Simulation summary

We ran r2SCAN+rVV10 on Ni4Cu5 [I4/mmm] and found that its elastic shear modulus is 76 GPa and its Young's modulus is 202 GPa.

We ran r2SCAN+U on Ni$_{16}$HfSi$_{15}$O$_{48}$ [P1] and found that its crystallographic density D$_{x}$ is 4.57 g/cc and its formation energy ΔE$_{cp}$ relative to the most competing phases is 40 meV/atom.

When the (201) face of yttrium iridium germanide YIrGe [Pnma] is calculated with r2SCAN, the surface formation energy is 1.51 J/m^2.

We ran r2SCAN+D4 on Ge4Sb2Te7 [R-3m] and found that its cell volume per atom is 28.9 Å^3/atom.